Simulation summary

Task: estimate the DFT-HSE06 result for Al8P5Sb3 (Amm2).
Answer: calculated band-gap energy 1.28 eV